Relaxed structures from a DFT study of a Ga vacancy near the interface of Al2O3 on Ga-terminated GaAs(001)

They can include metastable forms and reference structures, such as a clean host or a free molecule. Learned potentials proposed many of the starting structures, and made any amorphous part.

A periodic cell (Al112As96Ga111H4O190, charge -3), relaxed in HSE06:
513
Lattice="11.3358 11.3358 0 -11.3358 11.3358 0 -0.0466 0.1965 31.2178" pbc="T T T"
O 1.739 4.082 0.223
Ga -2.667 8.694 0.158
Ga 8.664 8.692 0.155
Ga -8.769 8.826 0.225
Ga 2.57 8.823 0.231
O 1.75 15.427 0.227
Ga -11.204 11.255 0.32
Ga 0.135 11.254 0.323
Ga -3.17 14.088 0.26
Ga 8.17 14.081 0.26
Ga -5.535 16.834 0.326
Ga 5.808 16.834 0.332
Ga -6.074 11.809 0.489
Ga 5.265 11.805 0.483
Ga 2.859 2.908 0.978
Ga 2.867 14.242 0.971
As -1.519 4.292 1.387
As -1.519 15.63 1.381
As 1.258 7.152 1.472
As -4.263 7.262 1.489
As 7.066 7.264 1.484
As 1.259 18.49 1.466
As -1.439 10.047 1.741
As -7.239 10.054 1.7
As 4.1 10.056 1.702
As 9.892 10.05 1.737
As -9.996 12.67 1.918
As 1.348 12.67 1.915
As -4.372 12.798 1.87
As 6.965 12.795 1.87
As 4.368 4.44 1.959
As 4.375 15.772 1.959
Ga -2.867 5.738 2.937
Ga -2.874 17.072 2.927
Ga -0.116 2.967 3.008
Ga -5.726 8.604 3.006
Ga 5.606 8.602 3.015
Ga -0.116 14.298 2.997
Ga 2.693 17.179 3.038
Ga 2.696 5.85 3.053
Ga -0.033 8.53 3.072
Ga -0.038 19.864 3.059
Ga -2.886 11.376 3.197
Ga 8.446 11.373 3.203
Ga -8.547 11.347 3.305
Ga 2.789 11.344 3.312
Ga -5.637 14.297 3.339
Ga 5.7 14.29 3.344
As 1.332 15.683 4.445
As -1.483 18.457 4.445
As -1.494 1.557 4.511
As 1.327 4.352 4.457
As -1.476 7.115 4.457
As -7.169 7.221 4.461
As 4.161 7.231 4.473
As -4.334 9.951 4.529
As 6.997 9.956 4.537
As -1.489 12.892 4.503
As -4.196 4.423 4.575
As 1.332 9.915 4.595
As -7.132 12.841 4.619
As 4.21 12.836 4.626
As -4.2 15.765 4.568
As 1.325 21.254 4.586
Ga -5.741 5.794 5.911
Ga -0.043 5.762 5.947
Ga 5.594 5.798 5.914
Ga -2.881 8.536 5.926
Ga 8.438 8.524 5.925
Ga -0.076 11.431 5.929
Ga 11.258 11.431 5.927
Ga -0.066 17.077 5.912
Ga -2.86 2.943 6.002
Ga 2.742 2.954 5.954
Ga 2.788 8.572 6.025
Ga -5.704 11.408 5.991
Ga 5.611 11.387 6.022
Ga -2.859 14.28 5.981
Ga 2.731 14.273 5.952
Ga 2.79 19.904 5.986
As 4.181 4.373 7.331
As -1.472 9.981 7.324
As 9.846 9.993 7.322
As 4.196 15.689 7.328
As 1.337 1.501 7.358
As -1.446 4.346 7.389
As -4.318 7.161 7.366
As 1.36 7.151 7.397
As 7 7.177 7.369
As -7.14 9.997 7.385
As 4.192 9.995 7.423
As 1.352 12.821 7.359
As 7.041 12.847 7.377
As -4.291 12.851 7.367
As -1.448 15.68 7.38
As 1.355 18.483 7.358
Ga -0.053 2.924 8.818
Ga -2.883 5.752 8.808
Ga 2.873 5.829 8.847
Ga -5.711 8.592 8.803
Ga 0.016 8.679 8.839
Ga -8.567 11.421 8.788
Ga -2.857 11.413 8.754
Ga 8.442 11.393 8.785
Ga -0.066 14.227 8.784
Ga 5.581 14.245 8.793
Ga -5.738 14.284 8.757
Ga -2.919 17.074 8.773
Ga 2.788 17.084 8.777
Ga -0.062 19.93 8.771
Ga 5.54 8.504 8.873
Ga 2.687 11.345 8.859
As 1.374 4.36 10.158
As -1.454 7.18 10.175
As -4.27 10.012 10.179
As 7.012 10.011 10.18
As -7.141 12.84 10.174
As -1.463 12.799 10.21
As 4.195 12.796 10.187
As 9.852 12.811 10.208
As -4.331 15.675 10.212
As 1.375 15.651 10.157
As 7.016 15.66 10.211
As -1.496 18.516 10.17
As 4.182 18.522 10.208
As 1.355 21.338 10.223
As 4.011 7.353 10.358
As 1.525 9.831 10.358
Ga 5.527 5.856 11.513
Ga 0.036 11.344 11.548
Ga -0.039 17.093 11.534
Ga 2.745 2.924 11.564
Ga -5.719 5.782 11.624
Ga 0.017 5.814 11.629
Ga -2.854 8.591 11.61
Ga 8.411 8.598 11.598
Ga -5.686 11.432 11.578
Ga -2.924 14.2 11.598
Ga 2.758 14.206 11.575
Ga 8.399 14.19 11.643
Ga 5.574 11.351 11.682
Ga 11.278 11.43 11.662
Ga 2.778 19.929 11.678
As -1.447 4.31 12.912
As 4.158 4.343 12.925
As 1.496 7.249 12.879
As 4.105 9.867 12.879
As -1.431 15.64 12.914
As 4.142 15.679 12.949
As -4.337 7.249 13.042
As 6.974 7.231 13.016
As -7.075 10.048 13.032
As -1.406 9.962 13.032
As 1.392 12.809 13.04
As 1.327 18.462 13.046
As 1.367 1.535 13.058
As 9.859 9.971 13.051
As -4.327 12.798 13.089
As 6.977 12.791 13.102
Ga -2.852 17.097 14.219
Ga -2.85 5.738 14.259
Ga 2.653 5.684 14.316
Ga -0.096 2.98 14.447
Ga 0.067 8.489 14.392
Ga -2.859 11.305 14.445
Ga 2.972 11.397 14.356
Ga -8.455 11.503 14.438
Ga -5.853 14.287 14.381
Ga -0.024 14.288 14.393
Ga 5.477 14.282 14.41
Ga 2.791 17.049 14.448
Ga 5.529 8.703 14.466
Ga 8.411 11.316 14.498
Ga -0.039 19.924 14.49
Ga -5.752 8.641 14.573
As -4.387 4.459 15.611
As -4.305 15.737 15.577
As 4.116 7.05 15.709
As -1.479 7.051 15.789
As 1.624 9.911 15.754
As -9.763 9.963 15.783
As -1.412 12.797 15.769
As 9.83 12.826 15.823
As -1.506 18.378 15.832
As 1.37 15.645 15.942
As 4.019 18.581 15.875
As 1.338 4.299 15.954
As -7.218 12.99 15.999
As 4.087 12.955 15.964
As 7.065 9.938 16.08
As -4.207 9.975 16.064
Ga -3.059 14.183 16.875
Ga 8.138 14.201 16.917
Ga -11.138 11.524 16.972
Ga 0.27 11.476 16.952
Ga -5.677 17.104 17.038
Ga -5.698 5.916 17.072
Ga -5.505 11.732 17.212
Ga 5.745 11.689 17.206
Ga 0.115 5.958 17.31
Ga -3.035 8.063 17.33
Ga 2.771 8.264 17.337
Ga 0.177 17.31 17.306
Ga -3.153 19.366 17.344
Ga 2.345 2.725 17.592
Ga 2.386 14.016 17.561
Ga 2.671 19.921 17.675
O -4.625 7.266 17.938
O 0.989 7.615 17.871
O -4.306 13.1 17.889
O 6.9 13.095 17.932
O 0.927 19.004 17.92
O 6.63 7.163 17.958
H -6.318 16.053 18.045
O -10.066 12.564 18.188
O 1.274 12.579 18.187
H 5.011 16.301 18.161
O -0.226 10.45 18.424
O -2.581 15.001 18.445
O -0.173 21.73 18.436
O -2.733 3.665 18.496
O 4.196 8.339 18.621
O -7.011 8.394 18.696
O 4.698 11.102 18.651
O -6.514 11.224 18.7
O -1.775 8.056 18.805
Al -0.034 8.747 18.805
Al -0.229 20.021 18.799
O -0.159 5.067 18.923
O -0.038 16.408 18.92
O -1.904 19.324 18.869
O 2.768 3.881 19.018
O 2.843 15.119 19.02
O -9.01 10 19.211
O 2.086 9.975 19.425
Al 5.782 7.605 19.544
Al -10.22 11.293 19.54
Al -3.762 13.775 19.486
Al 7.474 13.768 19.527
Al -5.405 7.718 19.551
Al 1.032 11.356 19.58
Al -1.404 3.881 19.706
Al -1.281 15.213 19.677
Al 3.757 9.643 19.757
Al -7.329 9.768 19.804
Al -6.97 15.393 20.05
Al 1.299 4.729 20.097
Al 5.21 11.912 20.066
Al -6.104 12.134 20.106
O -4.915 15.106 20.071
Al 4.348 15.103 20.111
O 6.272 15.107 20.121
Al 1.418 16.074 20.099
O 4.899 6.023 20.193
O 0.274 3.146 20.345
O 1.835 6.549 20.305
O -3.853 6.992 20.343
O 6.903 11.998 20.318
O -4.395 12.103 20.334
O 9.062 13.625 20.345
O -2.193 13.666 20.339
O 1.988 17.891 20.286
O 0.353 14.519 20.379
O 5.167 17.592 20.407
O -3.999 18.214 20.394
Al -2.317 7.747 20.514
O 6.111 9.237 20.475
O -5.256 9.345 20.489
O -0.057 8.56 20.605
Al -2.46 18.995 20.577
O 0.027 19.912 20.578
O 4.363 13.369 20.659
O -6.978 13.579 20.67
Al -4.27 5.324 20.782
O -0.452 11.308 20.793
O 10.898 11.272 20.781
Al -4.083 16.512 20.807
O -2.389 4.902 20.877
O -2.257 16.265 20.856
Al 3.436 6.611 21.033
O -9.484 12.232 20.995
O 1.829 12.252 21.046
Al 3.582 18.073 21.023
O 3.823 8.357 21.137
O 8.768 9.343 21.111
O -2.571 9.404 21.101
O -7.554 8.511 21.211
Al 7.352 10.446 21.214
Al -3.98 10.524 21.223
O 4.24 10.867 21.172
O -7.046 11.047 21.192
O 3.101 4.65 21.287
O 3.224 15.948 21.26
Al 0.539 7.036 21.432
Al 9.722 12.443 21.352
Al -1.598 12.486 21.383
Al 0.672 18.416 21.387
O 0.248 5.258 21.65
Al -0.912 9.814 21.591
O 0.358 16.657 21.641
Al -0.903 21.107 21.574
Al 0.875 2.206 21.659
Al 0.91 13.583 21.716
Al 3.398 12.364 21.782
Al -7.948 12.544 21.805
O -1.436 7.139 22.06
O -1.448 18.48 22.058
Al 5.019 9.238 22.178
Al -6.307 9.309 22.249
O 8.56 11.555 22.233
O -2.764 11.6 22.254
Al -1.414 5.262 22.378
Al -1.307 16.625 22.378
O -4.573 5.25 22.545
O -4.582 16.529 22.52
O -0.584 1.831 22.622
O -0.565 13.199 22.648
O 2.146 2.746 22.806
O 6.466 10.301 22.844
O 3.542 6.52 22.923
O -4.852 10.353 22.864
O 2.134 14.153 22.86
O 3.553 17.887 22.903
Al 2.992 4.473 23.037
O 1.047 7.66 23.026
O 6.026 7.855 23.037
Al 3.001 15.844 23.027
O 1.08 19.039 23.006
O -5.303 7.906 23.051
O -2.335 3.853 23.33
Al -5.938 6.211 23.317
Al 5.39 6.172 23.327
O -0.571 9.705 23.325
O -4.651 13.458 23.281
O 6.663 13.457 23.255
O -2.3 15.213 23.319
O -0.58 21.016 23.317
O 3.989 12.16 23.429
O -7.357 12.222 23.459
Al -4.09 15.141 23.516
Al 7.21 15.15 23.494
O -7.594 9.43 23.629
O 3.707 9.386 23.569
O -6.7 15.695 23.64
O 4.644 15.717 23.624
Al -0.692 7.609 23.822
Al 2.651 7.897 23.773
Al -3.673 11.701 23.772
Al 7.65 11.677 23.751
Al -0.669 18.97 23.801
Al 2.676 19.27 23.774
Al -1.51 2.456 23.994
O -0.733 5.819 24.022
Al -1.49 13.818 24.02
O -0.67 17.175 24.015
Al -4.2 8.889 24.093
Al 7.111 8.869 24.076
O -9.854 12.03 24.268
O 1.503 12.035 24.275
Al -5.999 12.973 24.28
Al 5.323 12.959 24.255
Al 3.081 10.877 24.442
Al 0.387 10.685 24.471
Al -8.258 10.917 24.454
Al 0.375 22.008 24.462
Al 1.525 2.572 24.597
O 2.024 4.433 24.553
O -3.086 10.207 24.589
O 8.229 10.187 24.575
Al 1.547 13.943 24.617
O 2.045 15.821 24.573
O -2.562 7.825 24.684
O -2.561 19.148 24.685
O 8.751 12.724 24.834
O -2.569 12.749 24.854
O -0.189 3.08 24.952
O -9.574 9.714 25.013
O 1.762 9.7 25.015
O -0.169 14.444 24.973
O -6.036 6.298 25.074
O 5.309 6.281 25.083
O -4.914 11.847 25.218
O 6.409 11.84 25.198
O 6.809 15.546 25.158
O -4.502 15.56 25.163
Al -0.48 4.799 25.386
Al -6.313 15.794 25.424
Al 5.006 15.799 25.399
Al -0.44 16.167 25.393
O 2.323 7.183 25.463
Al -1.844 9.386 25.499
O -6.638 13.99 25.54
O 4.653 13.983 25.495
O 2.342 18.545 25.463
Al -1.859 20.716 25.488
O -0.315 8.172 25.563
O -5.216 8.97 25.634
O 6.102 8.957 25.621
O -0.308 19.515 25.554
O -0.718 10.781 25.827
O -0.736 22.115 25.811
O -7.348 11.41 25.933
O 3.985 11.391 25.918
Al 2.237 5.459 26.003
Al 2.262 16.828 26.022
Al 1.335 8.467 26.214
Al 1.338 19.816 26.212
O -1.95 5.129 26.332
Al -5.479 7.342 26.335
Al 5.86 7.334 26.34
O -1.927 16.479 26.32
O 2.024 2.301 26.362
Al -5.688 10.538 26.371
Al 5.645 10.529 26.361
Al -3.543 12.493 26.422
Al 7.787 12.488 26.407
O 2.024 13.643 26.375
Al -2.374 7.105 26.495
Al -2.367 18.442 26.49
O 3.748 4.875 26.637
Al -7.636 13.073 26.601
Al 3.695 13.056 26.587
O 3.769 16.218 26.645
Al -3.734 4.571 26.71
O 0.617 5.229 26.719
Al -3.715 15.916 26.72
O 0.638 16.594 26.739
O -3.995 6.511 26.811
O -3.987 17.849 26.821
O -3.417 14.121 27.042
O 7.918 14.115 27.034
O -2.449 8.914 27.096
O -2.45 20.252 27.09
Al 10.53 11.081 27.541
O -6.714 7.249 27.586
O 4.616 7.244 27.581
Al -0.8 11.086 27.555
O -4.652 11.499 27.612
O 6.682 11.491 27.596
O 2.082 9.02 27.74
O 2.083 20.361 27.741
Al 0.855 2.296 27.758
O 4.823 9.846 27.836
O -6.513 9.854 27.842
O -2.259 12.025 27.797
O 9.071 12.019 27.79
Al 0.857 13.637 27.77
O -5.297 15.876 27.776
O 6.052 15.868 27.794
O -0.667 3.158 27.979
O -1.39 6.916 27.985
O -10.647 11.89 28.006
O 0.692 11.895 28.021
O -0.663 14.506 27.988
O -1.385 18.26 27.984
Al -0.941 5.173 28.084
Al -0.925 16.522 28.081
O -6.992 13.02 28.217
O 4.346 13.011 28.199
Al 4.496 5.549 28.252
Al 4.515 16.887 28.26
Al -2.326 2.653 28.419
Al 3.738 8.546 28.378
Al -7.596 8.551 28.379
Al -2.323 13.997 28.424
O -0.326 9.7 28.509
O -0.328 21.037 28.502
O -2.713 4.512 28.733
O -2.726 15.863 28.712
Al -1.675 8.546 28.761
Al -6.511 11.324 28.77
Al 4.826 11.317 28.763
Al -1.678 19.886 28.758
Al -9.918 10.356 28.909
Al 1.422 10.353 28.914
O 1.857 2.838 29.098
O 3.013 5.392 29.088
O 1.865 14.179 29.106
O 3.027 16.731 29.092
Al -3.644 11.46 29.215
Al 7.693 11.456 29.205
Al -4.386 4.858 29.284
O -8.322 11.299 29.275
O 3.019 11.298 29.273
Al -4.401 16.197 29.272
Al -8.209 13.056 29.529
Al 3.135 13.057 29.52
O 0.091 5.341 29.569
O 0.099 16.683 29.571
O -5.654 6.025 29.732
O 5.664 6.019 29.726
O -2.913 9.847 29.709
O 8.421 9.843 29.703
Al 1.706 4.577 29.773
Al 1.717 15.92 29.776
O -3.044 13.191 29.87
O 8.29 13.183 29.867
O -7.833 8.493 30.052
O 3.5 8.494 30.051
O -5.329 11.456 30.077
O 6.009 11.453 30.068
H -0.557 0.965 30.398
H -0.561 12.297 30.403
O -1.554 7.723 30.456
O -1.554 19.06 30.455
O 1.179 10.15 30.695
O 1.174 21.485 30.691
O -4.425 15.565 30.903
O 6.914 15.561 30.914
O -7.406 13.304 31.047
O 3.94 13.306 31.038
Ga -0.475 6.255 31.135
Ga -0.477 17.595 31.134
